[HISS] VTe2 in P-3m1: maximum local spin moment = 2.043 Bohr magnetons
[DFT (r2SCAN)] cubic Ra2LaRuO6 in Fm-3m (remark: not the ground state; doubtful: two programs disagree under PBEsol): maximum local spin moment = 1.813 Bohr magnetons